Simulation summary

compound; space group; case; method; ΔHf [eV atom⁻¹]
ZrReFe; Amm2; -; r²SCAN; -0.29
tetragonal Ba7TiW8O32; I-4; -; B3LYP; -2.83
Na3ZnSb3; C2/m; -; r2SCAN+rVV10; -0.38
tetragonal CaMg12; I4/mmm; -; r2SCAN+rVV10; -0.02
rhombohedral CdIn2Ga2P4Se; R3m; -; r2SCAN+rVV10; -0.44
monoclinic Mg2SbN3; C2/m; NM calculation; r²SCAN; -0.53
orthorhombic LuAl7Ta16O48; Fmmm; -; r²SCAN; -3.08
cubic Ac2ZnIn; Fm-3m; -; r²SCAN; -0.41
orthorhombic La3Pt4Zn4; Immm; -; r²SCAN; -0.97
monoclinic Ca2Pt2Pb; C2/c; -; r²SCAN; -0.90
hexagonal Sc2InTe; P63/mmc; -; r²SCAN; -0.80
Y6Bi17TcO36; P1; -; HSEsol; -1.75